DFT results

Calculations on molybdenum iron boride (#127) with DFT-PBE yield a maximum atomic magnetic moment μ_max of 1.86 μB, a μ_0M of 0.00 T, a magnitude of the spin polarization at the Fermi level of 0.0 % and a magnetic energy difference ΔE = E_other − E_FM (lowest-energy other order) of -12 meV per magnetic atom. Calculations on FeMnKS3 (#20) with r2SCAN+rVV10 yield a maximum atomic magnetic moment μ_max of 3.50 μB, a μ_0M of 0.00 T and a magnetic energy difference ΔE = E_other − E_FM (lowest-energy other order) of -586 meV per magnetic atom. Calculations on MnScC2 (#129) with DFT-r2SCAN yield a maximum atomic magnetic moment μ_max of 2.09 μB, a μ_0M of 0.00 T, a magnitude of the spin polarization at the Fermi level of 0.0 % and a magnetic energy difference ΔE = E_other − E_FM (lowest-energy other order) of -5.6 meV per magnetic atom. Calculations on FeScSb (#62) with DFT-r2SCAN yield a maximum atomic magnetic moment μ_max of 2.57 μB, a μ_0M of 0.40 T, a magnitude of the spin polarization at the Fermi level of 79 % and a magnetic energy difference ΔE = E_other − E_FM (lowest-energy other order) of 20.2 meV per magnetic atom. Calculations on CrCsF5 (#71) with r2SCAN+U yield a maximum atomic magnetic moment μ_max of 1.60 μB, a μ_0M of 0.00 T and a magnetic energy difference ΔE = E_other − E_FM (lowest-energy other order) of -7 meV per magnetic atom. Calculations on WMnO5 (#2) with r2SCAN+U yield a maximum atomic magnetic moment μ_max of 2.52 μB, a μ_0M of 0.00 T and a magnetic energy difference ΔE = E_other − E_FM (lowest-energy other order) of -9.2 meV per magnetic atom. With r2SCAN+U, we obtain for WVCr2O8 (#12) a maximum atomic magnetic moment μ_max of 2.39 μB, a μ_0M of 0.66 T and a magnetic energy difference ΔE = E_other − E_FM (lowest-energy other order) of 6 meV per magnetic atom. Calculations on Rb2CrO3 (C2/c) with DFT-HSE06 yield a maximum atomic magnetic moment μ_max of 1.57 μB, a μ_0M of 0.23 T and a magnetic energy difference ΔE = E_other − E_FM (lowest-energy other order) of 0.0 meV per magnetic atom.